First-principles data

amorphous-phase InGaZnO4, O atom (bonded to 2 In, 1 Ga and 1 Zn at 1.94 to 2.31 Å), defect-free, melt-quenched sample 1; LAK on r²SCAN geometries (remark: such values missed their lab check; a learned potential made the glass); ¹⁷O QCC (C_Q) 1.65 MHz